compound  space group  system  theory  remark  result
FrLuS2  No. 166  -  DFT (r2SCAN)  -  volume 28.6 Å³/atom
MgLaPdSi2  No. 119  (100) surface, 8.3 Å thick layer  DFT-PBEsol  -  surface energy 1.51 J/m2
PdTl2Br2Cl4  I4/mmm  (101) surface, 11.3 Å film  DFT-PBEsol  -  surface energy 0.06 J/m2
Ti4GeN2  No. 63  tin dopant on a germanium site (Sn(Ge)), 1 out of 6  DFT (r2SCAN)  -  lattice constant a 3.192 Å; lattice constant b 10.25 Å; lattice constant c 10.68 Å; mean distance from the doped site to its 6 nearest neighbours 2.665 Å; change in volume per atom 1.348 %
SrAg2GaSn  I4mm  neutral Sr vacancy, 25-atom cell, from the pure elements  PET-OMat-S (machine-learned potential)  -  formation energy 2.85 eV
ordered Cd0.25Hg0.75Te  No. 31  -  Stillinger-Weber (force field)  -  volume 33.8 Å³/atom
HfPdAu2  No. 59  (001) surface, 20.0 Å thick layer  hybrid DFT (HSE06)  doubtful: it includes the strain energy of another functional's geometry  surface energy 1.42 J/m2
Hf11CdSi8  No. 87  -  HISS  -  density of states within about 0.4 eV of the Fermi level 0.367 states/eV per atom
CaAl2O4  P21/m  -  hybrid DFT (HSE06)  -  calculated smallest direct gap 6.901 eV
ordered Hg0.25Zn0.75Se0.75Te0.25  No. 156  bismuth dopant on a tellurium site (Bi(Te)), 1 out of 4  DFT (r2SCAN)  doubtful: the moment doesn't fit the electron count, so bands are partly filled on this k-mesh  net spin moment of the cell 0.667 μB; largest spin moment on one atom 0.147 μB
CsZnInCl6  No. 149  neutral chlorine vacancy (V(Cl)), simulation box of 27 atoms  DFT-PBEsol  -  mean outward shift of the defect site's first shell of neighbours 0.219 Å; largest shift of a host atom 0.925 Å
NbW4Mo  Amm2  -  DFT-PBEsol  -  elastic Debye temperature 384.2 K
Ni4Cu3Al  I4/mmm  (100) surface, 3.6 Å film  N12  doubtful: it includes the strain energy of another functional's geometry  surface energy 2.03 J/m2
In2NAs  No. 26  (110) surface, 13.5 Å thick layer  DFT (r2SCAN)  -  electron affinity 4.67 eV
SrNiTeO6  No. 149  (11-20) surface, 5.0 Å thick layer  DFT (r2SCAN)  -  surface energy 1.16 J/m2
HfTi3C3N  R3m  Pb substituting for Ti (site 2 of 3), 16.7% Pb  LAK  -  density of states within about 0.4 eV of the Fermi level 0.206 states/eV per atom
Sc3NiAu2  No. 123  platinum dopant on a nickel site (Pt(Ni)), 1 out of 4  r2SCAN+rVV10  -  density of states within about 0.4 eV of the Fermi level 0.685 states/eV per atom
Pd2P  No. 225  (111) surface, 19.6 Å thick layer  rVV10  -  calculated band gap 0.00 eV
Fe5CoNi4  No. 83  (101) surface, 8.9 Å thick layer  hybrid DFT (HSE06)  doubtful: it includes the strain energy of another functional's geometry  surface energy 2.28 J/m2
C14 TaCo2  P63/mmc  Hf substituting for Co (site 1 of 2), 1 in 24  PET-OMat-S (machine-learned potential)  -  substitution energy 0.62 eV
Al6Ge5  No. 167  molybdenum dopant on an aluminum site (Mo(Al)), 1 out of 24  DFT-PBEsol  -  substitution energy 1.64 eV
CoCl3  No. 148  2D sheet, 1L  r2SCAN+rVV10  -  cleavage energy 0.24 J/m2
Sb2S3  -  neutral sulfur on the antimony site (S(Sb)) (site 2 of 2) in a sheet, simulation box of 30 atoms  hybrid DFT (HSE06)  doubtful  work function 4.84 eV
PbZnTe2  No. 156  2D sheet, 1L  HISS+SOC  doubtful  ionization energy 6.00 eV